Simulation summary

crystal & symmetry & system & functional & remark & result \\
\hline
silicon(IV) oxide & Cc, No. 9 & substitutional Sb on the Si site (Sb(Si)) (site 2 of 2), 1 in 12 & N12 & - & net spin moment of the cell 1 μB; largest spin moment on one atom 0.225 μB \\
BaOsBiO6 & P312, No. 149 & neutral native Bi interstitial (Bi(i)), 27-atom cell & HISS & - & net spin moment of the cell 6 μB; largest spin moment on one atom 1.536 μB \\
Ti3Si5C8 & P3m1 & P substituting for C (site 2 of 8), 3.12% P & DFT-PBEsol & - & net spin moment of the cell 1 μB; largest spin moment on one atom 0.127 μB \\
stannite-type MgCu2SnSe4 & - & neutral Sn vacancy (V(Sn)), 32-atom cell & PBEsol+D3 & doubtful: the moment doesn't fit the electron count, so bands are partly filled on this k-mesh & net spin moment of the cell 0.745 μB; largest spin moment on one atom 0.054 μB \\
CePdGa6 & P4/mmm, No. 123 & substitutional Ge on the Ga site (Ge(Ga)) (next to 5 Ga), 1 in 24 & DFT-PBEsol & doubtful: the cells may be in different spin or electronic states, so their differences needn't come from the stated change & net spin moment of the cell 1.758 μB \\
SrTaNO2 & Pm & neutral Ta vacancy (next to 3 N and 3 O), 30-atom cell & MS1 & - & net spin moment of the cell 1 μB; largest spin moment on one atom 0.323 μB \\
MnFeSi & P3m1, No. 156 & neutral Si-on-Mn antisite (Si(Mn)) (14-fold site), 36-atom cell & DFT-PBEsol & not the ground state; doubtful: the moment doesn't fit the electron count, so bands are partly filled on this k-mesh & net spin moment of the cell 10.38 μB; largest spin moment on one atom 2.165 μB \\
rhombohedral LaAlO3 & R-3c & Re substituting for Al, 1 in 8 & optB88-vdW & - & net spin moment of the cell 2 μB; largest spin moment on one atom 1.500 μB \\